rhombohedral BiSbSe3 (R3m); RPBE+D3 (remark: doubtful: the gap is so narrow that the bands may be crossed or inverted); calculated direct band gap: 0.024 eV
Ti2PBr (P-6m2), (11-20) surface, 8.4 Å film; PBE; ⟨d_NN⟩: 2.479 angstrom; separation of the film's two opposite outermost atomic planes: 7.592 angstrom; minimum atomic pair distance r_min: 2.385 angstrom
BaNCSCl (P21/m), (010) surface, 9.1 Å film; PBEsol+D3(BJ) (remark: doubtful: it includes the strain energy of another functional's geometry); surface energy: 0.45 J m-2
monoclinic HfSnO4 (P21/m); LDA; formation energy from the elements: -2.95 eV/atom